Simulation summary

| Compound | Symmetry | System | Theory | Theoretical band gap [eV] | experimental value |
|---|---|---|---|---|---|
| Sc3Ir2Ag | Cmmm | lattice fixed to that of Sc3Ir2Cu | HSE12 | 0.0 | - |
| BaCu2 | P6/mmm | - | optB88-vdW | 0.0 | - |
| Pt5GaP | P4/mmm | -4.5% axial strain in the [110] direction | HSEsol | 0.0 | - |
| NiAs-type MgO | - | - | DSH | 8.0 | MgO (rocksalt, Fm-3m): band gap = 7.77 eV (300 K) |
| Zr2AgZn | P4/mmm | - | AM05 | 0.0 | - |
| LiHg2TlSe2S2 | C2 | - | HISS | 1.4 | - |
| calcite-type MgCO3 | - | +1.5% (0001) biaxial strain | HSE06@PBE | 7.2 | - |
| TiTaAl2 | P2/m | - | HSE | 0.0 | - |